Calculated properties

Formula	System	Method	Remark	Result
Rh in place of one Si atom 2.8 Å below the Si/Ti-terminated C54-TiSi2(131) surface	axes a < b < c	r²SCAN+rVV10 on rescaled rev-vdW-DF2 geometries	the same calculation in rev-vdW-DF2 missed its lab check on pure metals	substitution energy of Rh for Si relative to bulk Rh and bulk Si 0.41 eV; energy of segregation from the corresponding site 4.6 Å deep to this site (negative if favorable) -0.64 eV
Zr_Ti in TiSi(210) (Si/Ti-terminated, site depth 3.1 Å)	lattice parameters b < c < a	r²SCAN+rVV10 on rescaled rev-vdW-DF2 geometries	the same calculation in rev-vdW-DF2 missed its lab check on pure metals	substitution energy of Zr for Ti relative to bulk Zr and bulk Ti -0.13 eV; energy of segregation from the corresponding site 5.1 Å deep to this site (negative if favorable) -0.10 eV